Compound	Space group	System	Theory	Remark	Result
MgCN2	R-3m	nitrogen monovacancy	r²SCAN with HSE06 band edges	further charges may be stable	emission width at 300 K (hole capture at charge 0) 0.90 eV
SrMg2S3	P-3m1	-	r²SCAN with HSE06 band edges	-	p type limit above valence band 0.20 eV; n type limit below conduction band 0.42 eV